With r2SCAN + harmonic transition-state theory, we obtain for carbon interstitial migration in W (space group Im3̄m, no. 229) (remark: this method missed its lab check on diffusivities) a log10 of the diffusion coefficient in m²/s at 100 °C of -28.3, a log10 of the diffusion coefficient in m²/s at 400 °C of -18.6, a log10 of the diffusion coefficient in m²/s at 800 °C of -14.1, an apparent activation energy of the diffusion coefficient at 400 °C of 1.61 eV and a log10 D_0 (D_0 in m²/s, T = 400 °C) of -6.6.
Calculations on N migration by the interstitial mechanism in RhSi (space group Pnma) (in the slowest direction, along [100]) with r2SCAN+rVV10 + harmonic transition-state theory on rescaled r2SCAN geometries and vibrations (remark: not checked against measurements) yield a log10 of the diffusion coefficient in m²/s at 100 °C of -28.9, a log10 of the diffusion coefficient in m²/s at 400 °C of -18.8, a log10 of the diffusion coefficient in m²/s at 800 °C of -14.0, an apparent activation energy of the diffusion coefficient at 400 °C of 1.69 eV and a log10 D_0 (D_0 in m²/s, T = 400 °C) of -6.1.
With r2SCAN + harmonic transition-state theory, we obtain for hydrogen interstitial migration in AlTi (space group P4/mmm, no. 123) (slowest axis [001], without tunneling correction) (remark: not checked against measurements; run without spin, though r2SCAN would give the crystal moments) a log10 of the diffusion coefficient in m²/s at 100 °C of -17.4, a log10 of the diffusion coefficient in m²/s at 400 °C of -12.1, a log10 of the diffusion coefficient in m²/s at 800 °C of -9.6, an apparent activation energy of the diffusion coefficient at 400 °C of 0.88 eV and a log10 D_0 (D_0 in m²/s, T = 400 °C) of -5.5.
With r2SCAN+rVV10 + harmonic transition-state theory on rescaled r2SCAN geometries and vibrations, we obtain for hydrogen interstitial migration in HfN (space group Fm3̄m, no. 225) (over-barrier hopping only) (remark: not checked against measurements) a log10 of the diffusion coefficient in m²/s at 100 °C of -26.0, a log10 of the diffusion coefficient in m²/s at 400 °C of -17.0, a log10 of the diffusion coefficient in m²/s at 800 °C of -12.8, an apparent activation energy of the diffusion coefficient at 400 °C of 1.50 eV and a log10 D_0 (D_0 in m²/s, T = 400 °C) of -5.8.
With RPBE + harmonic transition-state theory on rescaled r2SCAN geometries and vibrations, we obtain for a single H atom inserted into amorphous TaN (without quantum tunnelling, averaged across cells) (remark: not checked against measurements; for H in metallic glasses such barriers are mostly above the measured ones; a learned potential made the glass; may be off by several orders of magnitude) a log10 of the diffusion coefficient in m²/s at 25 °C of -26.9, a log10 of the diffusion coefficient in m²/s at 100 °C of -22.8 and a log10 of the diffusion coefficient in m²/s at 400 °C of -15.4.
With RPBE + harmonic transition-state theory on rescaled r2SCAN geometries and vibrations, we obtain for hydrogen interstitial migration in Ti₂N (space group P4₂/mnm, no. 136) (slowest diffusion direction, in the (001) plane, tunneling neglected) (remark: not checked against measurements; rough, as the barrier is comparable to kT) a log10 of the diffusion coefficient in m²/s at 100 °C of -19.2, a log10 of the diffusion coefficient in m²/s at 400 °C of -13.6, a log10 of the diffusion coefficient in m²/s at 800 °C of -11.0, an apparent activation energy of the diffusion coefficient at 400 °C of 0.92 eV and a log10 D_0 (D_0 in m²/s, T = 400 °C) of -6.7.
With RPBE + harmonic transition-state theory on rescaled r2SCAN geometries and vibrations, we obtain for oxygen interstitial migration in Ti (space group P6₃/mmc, no. 194) (along the fastest diffusion direction, nearly isotropic) (remark: the same calculation in r2SCAN missed its lab check on diffusivities) a log10 of the diffusion coefficient in m²/s at 100 °C of -32.0, a log10 of the diffusion coefficient in m²/s at 400 °C of -20.5, a log10 of the diffusion coefficient in m²/s at 800 °C of -15.1, an apparent activation energy of the diffusion coefficient at 400 °C of 1.92 eV and a log10 D_0 (D_0 in m²/s, T = 400 °C) of -6.1.
With PBEsol + harmonic transition-state theory on rescaled r2SCAN geometries and vibrations, we obtain for hydrogen interstitial migration in TaN (space group P6̄2m, no. 189) (slowest diffusion direction, in the (001) plane, tunneling neglected) (remark: not checked against measurements) a log10 of the diffusion coefficient in m²/s at 100 °C of -47.2, a log10 of the diffusion coefficient in m²/s at 400 °C of -28.8, a log10 of the diffusion coefficient in m²/s at 800 °C of -20.2, an apparent activation energy of the diffusion coefficient at 400 °C of 3.06 eV and a log10 D_0 (D_0 in m²/s, T = 400 °C) of -5.9.
Calculations on hydrogen interstitial migration in Os (space group P6₃/mmc, no. 194) (slowest diffusion direction, in the (001) plane, tunneling neglected) with RPBE + harmonic transition-state theory on rescaled r2SCAN geometries and vibrations (remark: the same calculation in r2SCAN missed its lab check on activation energies) yield a log10 of the diffusion coefficient in m²/s at 100 °C of -16.4, a log10 of the diffusion coefficient in m²/s at 400 °C of -11.8, a log10 of the diffusion coefficient in m²/s at 800 °C of -9.7, an apparent activation energy of the diffusion coefficient at 400 °C of 0.76 eV and a log10 D_0 (D_0 in m²/s, T = 400 °C) of -6.1.
With r2SCAN+rVV10 + harmonic transition-state theory on rescaled r2SCAN geometries and vibrations, we obtain for nitrogen interstitial migration in Pd (space group Fm3̄m, no. 225) (remark: the same calculation in r2SCAN missed its lab check on diffusivities; run without spin, though r2SCAN would give the crystal moments) a log10 of the diffusion coefficient in m²/s at 100 °C of -19.9, a log10 of the diffusion coefficient in m²/s at 400 °C of -13.9, a log10 of the diffusion coefficient in m²/s at 800 °C of -11.2, an apparent activation energy of the diffusion coefficient at 400 °C of 0.98 eV and a log10 D_0 (D_0 in m²/s, T = 400 °C) of -6.6.
Calculations on phosphorus interstitial migration in Mo (space group Im3̄m, no. 229) with RPBE + harmonic transition-state theory on rescaled r2SCAN geometries and vibrations (remark: not checked against measurements; the barrier differs much at the rougher settings that chose the path; most of the impurity would be trapped at vacancies, so a measured diffusivity would be lower) yield a log10 of the diffusion coefficient in m²/s at 100 °C of -10.9, a log10 of the diffusion coefficient in m²/s at 400 °C of -9.3, a log10 of the diffusion coefficient in m²/s at 800 °C of -8.6, an apparent activation energy of the diffusion coefficient at 400 °C of 0.27 eV and a log10 D_0 (D_0 in m²/s, T = 400 °C) of -7.3.
Calculations on a single C atom inserted into amorphous Ta₄N₅ (without quantum tunnelling, averaged across cells) with PBEsol + harmonic transition-state theory on rescaled r2SCAN geometries and vibrations (remark: not checked against measurements; the glass itself settled at a site, which makes this unsure; for H in metallic glasses such barriers are mostly above the measured ones; a learned potential made the glass; may be off by several orders of magnitude) yield a log10 of the diffusion coefficient in m²/s at 25 °C of -59.2, a log10 of the diffusion coefficient in m²/s at 100 °C of -48.6 and a log10 of the diffusion coefficient in m²/s at 400 °C of -30.0.
Calculations on helium interstitial migration in Ir (space group Fm3̄m, no. 225) with r2SCAN + harmonic transition-state theory (remark: not checked against measurements; most of the impurity would be trapped at vacancies, so a measured diffusivity would be lower) yield a log10 of the diffusion coefficient in m²/s at 100 °C of -9.4, a log10 of the diffusion coefficient in m²/s at 400 °C of -8.5, a log10 of the diffusion coefficient in m²/s at 800 °C of -8.2, an apparent activation energy of the diffusion coefficient at 400 °C of 0.12 eV and a log10 D_0 (D_0 in m²/s, T = 400 °C) of -7.5.
With PBEsol + harmonic transition-state theory on rescaled r2SCAN geometries and vibrations, we obtain for nitrogen interstitial migration in AlNi (space group Pm3̄m, no. 221) (remark: not checked against measurements) a log10 of the diffusion coefficient in m²/s at 100 °C of -12.7, a log10 of the diffusion coefficient in m²/s at 400 °C of -10.0, a log10 of the diffusion coefficient in m²/s at 800 °C of -8.8, an apparent activation energy of the diffusion coefficient at 400 °C of 0.44 eV and a log10 D_0 (D_0 in m²/s, T = 400 °C) of -6.7.
With r2SCAN + harmonic transition-state theory, we obtain for oxygen interstitial migration in Al₂Pt (space group Fm3̄m, no. 225) (remark: not checked against measurements; a lower, broken-up form of the interstitial isn't counted) a log10 of the diffusion coefficient in m²/s at 100 °C of -10.4, a log10 of the diffusion coefficient in m²/s at 400 °C of -9.0, a log10 of the diffusion coefficient in m²/s at 800 °C of -8.3, an apparent activation energy of the diffusion coefficient at 400 °C of 0.24 eV and a log10 D_0 (D_0 in m²/s, T = 400 °C) of -7.2.
With r2SCAN+rVV10 + harmonic transition-state theory on rescaled r2SCAN geometries and vibrations, we obtain for hydrogen interstitial migration in AlRh (space group Pm3̄m, no. 221) (over-barrier hopping only) (remark: not checked against measurements) a log10 of the diffusion coefficient in m²/s at 100 °C of -11.5, a log10 of the diffusion coefficient in m²/s at 400 °C of -9.3, a log10 of the diffusion coefficient in m²/s at 800 °C of -8.3, an apparent activation energy of the diffusion coefficient at 400 °C of 0.36 eV and a log10 D_0 (D_0 in m²/s, T = 400 °C) of -6.6.
With PBEsol + harmonic transition-state theory on rescaled r2SCAN geometries and vibrations, we obtain for oxygen interstitial migration in TiSi (space group Pnma, no. 62) (along the [010] axis of maximum diffusivity) (remark: not checked against measurements; most of the impurity would be trapped at vacancies, so a measured diffusivity would be lower) a log10 of the diffusion coefficient in m²/s at 100 °C of -17.2, a log10 of the diffusion coefficient in m²/s at 400 °C of -12.5, a log10 of the diffusion coefficient in m²/s at 800 °C of -10.4, an apparent activation energy of the diffusion coefficient at 400 °C of 0.77 eV and a log10 D_0 (D_0 in m²/s, T = 400 °C) of -6.7.
Calculations on hydrogen interstitial migration in Au (space group Fm3̄m, no. 225) (over-barrier hopping only) with RPBE + harmonic transition-state theory on rescaled r2SCAN geometries and vibrations (remark: the same calculation in r2SCAN missed its lab check on activation energies) yield a log10 of the diffusion coefficient in m²/s at 100 °C of -8.1, a log10 of the diffusion coefficient in m²/s at 400 °C of -7.5, a log10 of the diffusion coefficient in m²/s at 800 °C of -7.4, an apparent activation energy of the diffusion coefficient at 400 °C of 0.08 eV and a log10 D_0 (D_0 in m²/s, T = 400 °C) of -7.0.
With PBEsol + harmonic transition-state theory on rescaled r2SCAN geometries and vibrations, we obtain for an extra F atom in amorphous MoN (mean over cells, no tunneling) (remark: not checked against measurements; a most stable site has a host atom moved to another place, and a lower one may have been missed; for H in metallic glasses such barriers are mostly above the measured ones; a learned potential made the glass; may be off by several orders of magnitude) a log10 of the diffusion coefficient in m²/s at 25 °C of -52.2, a log10 of the diffusion coefficient in m²/s at 100 °C of -43.1 and a log10 of the diffusion coefficient in m²/s at 400 °C of -27.0.
Calculations on helium interstitial migration in TiSi₂ (space group Fddd, no. 70) (a < b < c, along [001], the fastest diffusion direction) with r2SCAN+rVV10 + harmonic transition-state theory on rescaled r2SCAN geometries and vibrations (remark: not checked against measurements; most of the impurity would be trapped at vacancies, so a measured diffusivity would be lower) yield a log10 of the diffusion coefficient in m²/s at 100 °C of -9.8, a log10 of the diffusion coefficient in m²/s at 400 °C of -8.3, a log10 of the diffusion coefficient in m²/s at 800 °C of -7.5, an apparent activation energy of the diffusion coefficient at 400 °C of 0.26 eV and a log10 D_0 (D_0 in m²/s, T = 400 °C) of -6.3.
Calculations on P migration by the interstitial mechanism in NiSi (space group Pnma) (at rest P takes a site of Ni and pushes that atom out, in the fastest direction, along [010]) with r2SCAN+rVV10 + harmonic transition-state theory on rescaled r2SCAN geometries and vibrations (remark: not checked against measurements; one saddle of the network is mostly a move of host atoms, with an assumed prefactor; most of the impurity would be trapped at vacancies, so a measured diffusivity would be lower; reaching this path from the most stable site may cost more) yield a log10 of the diffusion coefficient in m²/s at 100 °C of -28.5, a log10 of the diffusion coefficient in m²/s at 400 °C of -18.9, a log10 of the diffusion coefficient in m²/s at 800 °C of -14.3, an apparent activation energy of the diffusion coefficient at 400 °C of 1.61 eV and a log10 D_0 (D_0 in m²/s, T = 400 °C) of -6.8.
With r2SCAN + harmonic transition-state theory, we obtain for boron interstitial migration in ScAl₃ (space group Pm3̄m, no. 221) (remark: not checked against measurements) a log10 of the diffusion coefficient in m²/s at 100 °C of -28.8, a log10 of the diffusion coefficient in m²/s at 400 °C of -18.6, a log10 of the diffusion coefficient in m²/s at 800 °C of -13.9, an apparent activation energy of the diffusion coefficient at 400 °C of 1.69 eV and a log10 D_0 (D_0 in m²/s, T = 400 °C) of -5.9.
Calculations on hydrogen interstitial migration in Ni₂Si (space group Pnma, no. 62) (slowest axis [100], without tunneling correction) with r2SCAN+rVV10 + harmonic transition-state theory on rescaled r2SCAN geometries and vibrations (remark: not checked against measurements; reaching this path from the most stable site may cost more) yield a log10 of the diffusion coefficient in m²/s at 100 °C of -13.4, a log10 of the diffusion coefficient in m²/s at 400 °C of -10.1, a log10 of the diffusion coefficient in m²/s at 800 °C of -8.7, an apparent activation energy of the diffusion coefficient at 400 °C of 0.54 eV and a log10 D_0 (D_0 in m²/s, T = 400 °C) of -6.1.
Calculations on a single N atom inserted into amorphous TiSi (without quantum tunnelling, averaged across cells) with PBEsol + harmonic transition-state theory on rescaled r2SCAN geometries and vibrations (remark: not checked against measurements; a site's energy may be too low, if the glass itself settled; mostly host atoms move at a saddle, so the prefactor is poor; for H in metallic glasses such barriers are mostly above the measured ones; a learned potential made the glass; may be off by several orders of magnitude) yield a log10 of the diffusion coefficient in m²/s at 25 °C of -45.5, a log10 of the diffusion coefficient in m²/s at 100 °C of -37.7 and a log10 of the diffusion coefficient in m²/s at 400 °C of -23.9.
Calculations on nitrogen interstitial migration in Hf (space group P6₃/mmc, no. 194) (along the fastest diffusion direction, nearly isotropic) with RPBE + harmonic transition-state theory on rescaled r2SCAN geometries and vibrations (remark: the same calculation in r2SCAN missed its lab check on diffusivities) yield a log10 of the diffusion coefficient in m²/s at 100 °C of -39.6, a log10 of the diffusion coefficient in m²/s at 400 °C of -24.7, a log10 of the diffusion coefficient in m²/s at 800 °C of -17.7, an apparent activation energy of the diffusion coefficient at 400 °C of 2.49 eV and a log10 D_0 (D_0 in m²/s, T = 400 °C) of -6.0.
With RPBE + harmonic transition-state theory on rescaled r2SCAN geometries and vibrations, we obtain for hydrogen interstitial migration in Al₃Ti (space group I4/mmm, no. 139) (slowest axis [001], without tunneling correction) (remark: not checked against measurements) a log10 of the diffusion coefficient in m²/s at 100 °C of -17.2, a log10 of the diffusion coefficient in m²/s at 400 °C of -11.8, a log10 of the diffusion coefficient in m²/s at 800 °C of -9.4, an apparent activation energy of the diffusion coefficient at 400 °C of 0.88 eV and a log10 D_0 (D_0 in m²/s, T = 400 °C) of -5.2.
With RPBE + harmonic transition-state theory on rescaled r2SCAN geometries and vibrations, we obtain for C migration by the interstitial mechanism in Ni2Al3 (space group P-3m1) (in the slowest direction, along [001]) (remark: not checked against measurements) a log10 of the diffusion coefficient in m²/s at 100 °C of -17.1, a log10 of the diffusion coefficient in m²/s at 400 °C of -12.2, a log10 of the diffusion coefficient in m²/s at 800 °C of -9.9, an apparent activation energy of the diffusion coefficient at 400 °C of 0.82 eV and a log10 D_0 (D_0 in m²/s, T = 400 °C) of -6.0.